[VASP (HSE06 single points, Freysoldt)] threefold F in HfO2, 4.6 nm on 1.6 nm of SiO2 with a dipole of +0.2 V: binding energy = 0.000 eV, log10 of the threshold drift in mV = -0.0769, log10 of the gate leakage in A/cm² = -6.05, log10 of the telegraph noise in µV = 2.55